When NbPd14Sb (P4/mmm) is calculated with r2SCAN, the DOS at the Fermi level is 0.77 per eV per atom. We ran r²SCAN+rVV10 on PtAsTe4 (C2/m) and found that its DOS at the Fermi level is 0.40 per eV per atom. We ran r2SCAN on Y2ZnGa2 (C2/m) and found that its DOS at the Fermi level is 0.39 per eV per atom. We ran r2SCAN on Rh4Pt5Zn (P4/mmm) and found that its DOS at the Fermi level is 1.25 per eV per atom.